Calculated properties

compound; symmetry; case; method; result
Ta-Ir compound Ta₃Ir; No. 223; -; hybrid DFT (HSE06); electronic density of states near the Fermi level (within about 0.2 eV) 0.185 states/eV per atom
Y-Ir-Ni compound Y₂IrNi₃; No. 166; -; DFT (r2SCAN); "electronic density of states near the Fermi level (within about 0.2 eV) 0.892 states/eV per atom; ⟨ρλ⟩ (orientational average) 10.90 10⁻¹⁶ Ω m²; bulk resistivity × MFP, basal plane 10.94 10⁻¹⁶ Ω m²; ρλ figure of merit for c-axis transport 10.81 10⁻¹⁶ Ω m²"
Zr-Ni-Ga compound Zr₆NiGa₂; No. 189; -; OFR2; electronic density of states near the Fermi level (within about 0.2 eV) 1.126 states/eV per atom
Ti₄GaC₂P; No. 187; -; HISS; electronic density of states near the Fermi level (within about 0.2 eV) 0.357 states/eV per atom
Mo-Al compound Mo₄Al₃; No. 139; -; DFT (PBEsol); "electronic density of states near the Fermi level (within about 0.2 eV) 0.639 states/eV per atom; G_VRH 96.84 GPa; E_VRH 248.4 GPa; C11 304.9 GPa; C12 124.3 GPa; C13 147.5 GPa"
In₄AlNSb₄; No. 160; -; DFT (r2SCAN); electronic density of states near the Fermi level (within about 0.2 eV) 0.140 states/eV per atom
Ni-In-Bi compound Ni₃In₂Bi; No. 191; -; DFT-LDA; electronic density of states near the Fermi level (within about 0.2 eV) 0.695 states/eV per atom
magnesium platinum palladium silicide (MgPtPdSi); No. 47; lattice fixed to that of MgPtPdGe; hybrid DFT (HSE06); "electronic density of states near the Fermi level (within about 0.2 eV) 0.338 states/eV per atom; average band velocity magnitude at EF 8.444 10⁵ m/s"